Computed values

PBE0-D3(BJ) predicts that gaseous Mo(O)H4 has a Mo-L bond length (L bound through O) of 1.640 Å, a shortest Mo-H distance, centre to ligand of 1.655 Å, a longest Mo-H bond length, centre to ligand of 1.710 Å, an IAO charge on the central Mo of 1.01 e and a Q_Bader of the central Mo of 1.80 e. ωB97X-D3(BJ) gives the gas-phase protolysis MoCl4 + HCOOH → Mo(HCOO)Cl3 + HCl a Mo-O distance (new bond, first product) of 1.99 Å, a Mo-O Mayer BO (bond formed, product 1) of 1.08, a Hirshfeld charge of Mo in the first product of 0.67 e, a length of the newly formed H–Cl bond in the second product of 1.28 Å and a Mayer bond index for the H-Cl bond formed in the second product of 0.99. ωB97X-D3(BJ) predicts that the gas-phase reaction MoCl5 + Si(OH)(OSiH3)3 → Mo(OH)Cl4 + SiCl(OSiH3)3 (second reactant: a molecular model of a lone silanol; surface modeled: silica) has a Mo-O distance (new bond, first product) of 1.82 Å, a Mo-O Mayer BO (bond formed, product 1) of 1.14, a Hirshfeld charge of Mo in the first product of 0.74 e, a length of the newly formed Si–Cl bond in the second product of 2.06 Å, a Mayer bond index for the Si-Cl bond formed in the second product of 1.12 and a partial atomic charge (Hirshfeld) of the reaction-center Si in product 2 of 0.57 e. ωB97X-D3(BJ) predicts that the gas-phase protolysis MoH2Cp2 + HCOOH → MoH(HCOO)Cp2 + H2 has a Mo-O distance (new bond, first product) of 2.12 Å, a Mo-O Mayer BO (bond formed, product 1) of 0.61, a Hirshfeld charge of Mo in the first product of 0.49 e, a H–H bond distance (new bond, second product) of 0.76 Å and a H–H Mayer bond order (newly formed bond, second product) of 1.00. ωB97X-D3(BJ) gives the gas-phase protolysis Mo(N(CH3)2)4 + CH3OH → Mo(N(CH3)2)3(CH3O) + HN(CH3)2 a Mo-O distance (new bond, first product) of 1.90 Å, a Mo-O Mayer BO (bond formed, product 1) of 0.90, a Hirshfeld charge of Mo in the first product of 0.67 e, a length of the newly formed H–N bond in the second product of 1.01 Å and a Mayer bond index for the H-N bond formed in the second product of 0.98. ωB97X-D3(BJ) gives the transition state of the gas-phase oxygen transfer MoO2F2 + CO → MoOF2 + CO2 (singlet path) a r(Mo–O) for the bond being broken of 1.81 Å, a Mo-O Mayer bond order (breaking bond) of 1.28, a d(C–O) of the forming bond of 1.63 Å and a Mayer bond order (MBO) of the C–O bond being formed of 0.46. PBE0-D3(BJ) gives gaseous Mo(O)HBr2 a Mo-L bond length (L bound through O) of 1.639 Å, a Mo-L bond length (L bound through H) of 1.664 Å, a Mo-L bond length (L bound through Br) of 2.394 Å, an IAO charge on the central Mo of 1.15 e and a Q_Bader of the central Mo of 1.91 e. ωB97X-D3(BJ) gives gaseous Mo(OH)2⁻ (quartet, anion of: dihydroxomolybdenum) a distance from central Mo to ligand O of 1.958 Å and an angle O-Mo-O of 150 °.